Si(100)-(2×1), with one H on each dimer atom, then modified (H replaced by I: 1.7 per nm²), recoil ejection of I from the surface, kick along the outward normal to the I atom, which has 1 I-Si bond to the surface and is outermost, 1.18 nm² cell at 0 K by RPBE on r²SCAN geometries (remark: the same calculation in r2SCAN missed its lab check on differences between elements' cohesive energies) => ΔE for removal of neutral I to infinity (all atoms frozen) 2.79 eV
TiN(100) with each replaced N exchanged for 3 F, 2.8 per nm², starting from the bare surface, recoil ejection of TiF4 from the surface, collective kick of the TiF₄ unit (shared ligands in) along the surface normal, outward, 1 Ti–N and 4 F–Ti bonds to the surface, Ti at −0.20 Å relative to the highest atom, 0.71 nm² cell, 0 K by PBEsol on r²SCAN geometries (remark: not checked against measurements) => energy required to fully detach neutral TiF₄ without re-optimisation of either fragment 7.85 eV
bare 4H-SiC(11-20), recoil ejection of Si from the surface, kick along the outward normal to the Si atom, which has 3 Si-C bonds to the surface and lies 0.23 Å below the highest atom, 1.07 nm² cell at 0 K by PBEsol on r²SCAN geometries (remark: not checked against measurements) => ΔE for removal of neutral Si to infinity (all atoms frozen) 11.55 eV
initially bare Mo(100), then modified (added S: 10.1 per nm²), recoil ejection of Mo from the surface, kick along the outward normal to the Mo atom, which has 9 Mo-Mo and 4 Mo-S bonds to the surface and lies 1.56 Å below the highest atom, 0.79 nm² cell at 0 K by RPBE on r²SCAN geometries (remark: the same calculation in r2SCAN missed its lab check on differences between elements' cohesive energies) => ΔE for removal of neutral Mo to infinity (all atoms frozen) 6.96 eV
clean Ge(100)-p(2×2) buckled-dimer surface after addition of 6.3 Cl atoms per nm², recoil ejection of Cl from the surface, outermost Cl atom with 1 Cl-Ge bond to the surface, recoil along the outward surface normal, 1.28 nm² cell, 0 K by HSE06 on r²SCAN geometries (remark: the same calculation in r2SCAN missed its lab check on differences between elements' cohesive energies) => ΔE for removal of neutral Cl to infinity (all atoms frozen) 3.50 eV
β-Si3N4(10-10) with 4.5 NH2 and 4.5 NH per nm², recoil ejection of N from the surface, kick along the outward normal to the N atom, which has 3 N-Si bonds to the surface and lies 2.70 Å below the highest atom, 1.32 nm² cell at 0 K by DFT-r2SCAN (remark: not checked against measurements) => ΔE for removal of neutral N to infinity (all atoms frozen) 11.14 eV
rearranged form of amorphous HfO2 with F, then modified (added HF: 0.8 per nm²), recoil ejection of OH from the surface, kick along the outward normal to the group OH as a whole, which has 2 O-Hf bonds to the surface and whose O lies 2.52 Å below the highest atom, 1.19 nm² cell at 0 K by DFT-r2SCAN (remark: not checked against measurements; a learned potential made the glass) => energy required to fully detach neutral OH without re-optimisation of either fragment 6.55 eV
single layer of MoS₂, modified by S→F substitution at 2.9 per nm², recoil ejection of MoF from the surface, kick along the outward surface normal applied to MoF as a unit, bridging ligands included, 3 Mo-S, 2 Mo-F and 1 F-Mo surface bonds, Mo 1.51 Å beneath the topmost atom, 1.40 nm² supercell, T = 0 K by r²SCAN+rVV10 on r²SCAN geometries (remark: not checked against measurements) => energy required to fully detach neutral MoF without re-optimisation of either fragment 8.69 eV